compound  symmetry  case  method  remark  result
amorphous indium zinc oxide with an atomic In:Zn ratio of 1:3  -  Zn atom (neighbours O at 1.92, 1.95 and 2.03 Å; H at 1.75 Å; nearest metal Zn at 2.96 Å; 1.75 Å from the defect) at an O vacancy holding one H (charge +1; as H on metal; the missing O was bonded to 4 Zn; nearest metals Zn at 1.9 Å, Zn at 2.0 Å, Zn at 2.1 Å, Zn at 2.7 Å and Zn at 3.4 Å)  LAK ΔSCF on r2SCAN geometries  not checked against measurements; a learned potential made the glass; without the cell's charged background, about 0.2 eV higher per unit of positive charge  Zn 2p core-level binding energy shift relative to the Zn average in the defect-free film 0.49 eV
LaCl3(10-10)  -  reaction La(OH)* + Cl* + H2O(g) → La(OH)2* + HCl(g) at a top La atom (originally bonded to 8 Cl), 1.96 nm² cell  r2SCAN+rVV10  not checked against measurements  reaction energy of ligand uptake 0.27 eV
isolated Co atom on substrate-free 1H-MoSe2 single layer with two side-by-side through-thickness Se divacancies  -  -  r2SCAN+rVV10  not checked against measurements; the path didn't fully converge; assumes that the spin changes freely; leaving the opening costs more  trans-sheet penetration energy barrier measured from the as-landed position 1.12 eV; permeation barrier across the sheet, referenced to the lowest-energy site 1.18 eV
first transition state in the aqueous cleavage of the Ti-N bond of Ti(OH)3-NHTi(OH)3 (a cluster model of the oxidised surface of a nitride of Ti) by H2O2 (keeping its O-O bond)  -  3 further explicit waters, etchant at 1 mol/L, a path on which the metal first binds the new group; at this point: Ti-O forms  B3LYP-D4/C-PCM  -  unsigned wavenumber of the imaginary mode 79 cm^-1
a-SiO2 with 4.1 surface OH sites per nm²  -  band of the rock of CH3 bonded to Si (the highest in wavenumber of 3 such; 2 modes per cell) at the reacting site after the step O-H* + SiMe3(OMe) → O-SiMe2(OMe)* + CH4, 1.5 nm² cell  PBEsol  not checked against measurements; one small patch, and a learned potential made the glass; the product may have lower forms; rough, from few k-points  in-plane IR intensity per cell (x + y) 110 km/mol
InP (indium phosphide)  No. 216  periodically ordered alloy containing 1 C_P per 8 P lattice sites, neutral In8P7C cell of symmetry F-43m, in shear on (111) along [11-2], other stresses relaxed  RPBE  -  true (Cauchy) shear stress when sheared by 21% 3.29 GPa; true (Cauchy) shear stress when sheared by 24.5% 3.59 GPa; true (Cauchy) shear stress when sheared by 28% 3.82 GPa; true (Cauchy) shear stress when sheared by 31.5% 3.99 GPa; true (Cauchy) shear stress when sheared by 35% 4.06 GPa; true (Cauchy) shear stress when sheared by 36.8% 4.06 GPa
aqueous-phase Si–N bond scission via acidic hydrolysis with H3O⁺ at the SiF2-NH site of a SiF2NH(SiH2NH)3 ring cluster representing silicon nitride  -  3 further explicit waters, etchant at 1 mol/L, associative path  r2SCAN-D4/SMD//B3LYP-D4  this method missed its lab check; ωB97M-V's Si-N barriers are far below those from measured etch rates  ΔG‡ at 25 °C (maximum rise in G from the reactants or any prior minimum) 53.2 kJ/mol; log10 k (Eyring, per bond, k in s⁻¹, 25 °C, 1 M etchant) 3.5
the reaction Zr(CH3)2Cp2* → Zr(CH2)(CH3)Cp2* + H* on Si-terminated ZrSi2(021) (axes c < a < b)  -  -  rev-vdW-DF2  this method puts whole depositions too far uphill  reaction energy for separately adsorbed reactants and products -0.90 eV
zinc-blende GaAs  No. 216  pair made of an arsenic antisite on the gallium site and the gallium vacancy, charge 0, spin 1/2, about C1 symmetry, nucleus: As with 3 Ga at 2.43 to 2.46 Å, with the most spin  r2SCAN on HSE06 geometries  probably depends on the cell's size; the isotropic part lacks core polarization; in a test radical the isotropic part was over 25% off the all-electron value  isotropic part of the ⁷⁵As hyperfine interaction 329 MHz; ⁷⁵As anisotropic hyperfine constant b (A∥ = a + 2b) 139 MHz
one W atom adsorbed on two Ru monolayers grown pseudomorphically on Ir(111)  -  -  PBEsol  the same calculation in r2SCAN+rVV10 missed its lab check on metal adatoms; the added element's arrangement is assumed  E_ads (vs. isolated atom, negative = bound) -7.688 eV
amorphous indium gallium oxide with an atomic In:Ga ratio of 1:2  -  O atom (bonded to 3 Ga at 1.84 to 1.92 Å), defect-free, quenched sample 5  HSE06 on r2SCAN geometries  such values missed their lab check; a learned potential made the glass  oxygen-17 quadrupolar coupling C_Q -3.67 MHz
a free-standing (001) film of 2 cation layers cut from polar orthorhombic (Pca21) HfO2  -  polar axis c, with 2 H2O taken up on each face per 26 Å² cell  r2SCAN+rVV10  not checked against measurements; it may have no barrier to the lower form; sensitive to the arrangement of H; only metastable; the k-mesh can miss a band edge  ionisation energy E_I on the P+ side 5.37 eV; IP (P⁻ surface) 5.76 eV; electron affinity (EA) on the face with positive polarisation charge 0.71 eV; depth of the conduction band minimum below the vacuum level of the negative polar face 1.10 eV; computed E_gap (counting any surface states) 4.65 eV